Simulation summary

With DD-r2SCANH with spin-orbit coupling, we obtain for SrSCl (Cmce) an offset of the lowest direct gap above the band gap computed with DD-r²SCANH of 0.42 eV.

Calculations on Ca2In2O5 (Pnma) with DD-r2SCANH with spin-orbit coupling yield an offset of the lowest direct gap above the band gap computed with DD-r²SCANH of 0.00 eV.

Calculations on Ga2TeS2 (I4_1md) with DD-r2SCANH with spin-orbit coupling yield an offset of the lowest direct gap above the band gap computed with DD-r²SCANH of 0.09 eV.

Calculations on Mg3CdS4 (I-42m) with DD-r2SCANH with spin-orbit coupling yield an offset of the lowest direct gap above the band gap computed with DD-r²SCANH of 0.00 eV.

With DD-r2SCANH with spin-orbit coupling, we obtain for Ba2CdP2 (Cmc2_1) an offset of the lowest direct gap above the band gap computed with DD-r²SCANH of 0.00 eV.

Calculations on Ag5Au3S4 (P1) with DD-r2SCANH with spin-orbit coupling yield an offset of the lowest direct gap above the band gap computed with DD-r²SCANH of 0.04 eV.

Calculations on Ba2NF (R-3m) with DD-r2SCANH with spin-orbit coupling yield an offset of the lowest direct gap above the band gap computed with DD-r²SCANH of 0.00 eV.

Calculations on Bi2Ge3O9 (P6_3/m) with DD-r2SCANH with spin-orbit coupling yield an offset of the lowest direct gap above the band gap computed with DD-r²SCANH of 0.00 eV.

Calculations on zincblende AlP with DD-r2SCANH yield an offset of the lowest direct gap above the band gap computed with DD-r²SCANH of 2.02 eV.

With DD-r2SCANH with spin-orbit coupling, we obtain for Ca2VO4Br (Pbcm) an offset of the lowest direct gap above the band gap computed with DD-r²SCANH of 0.02 eV.

Calculations on BaRh2Si9 (C2/c) with DD-r2SCANH with spin-orbit coupling yield an offset of the lowest direct gap above the band gap computed with DD-r²SCANH of 0.18 eV.

Calculations on In10Si2O19 (Pm) with DD-r2SCANH with spin-orbit coupling yield an offset of the lowest direct gap above the band gap computed with DD-r²SCANH of 0.58 eV.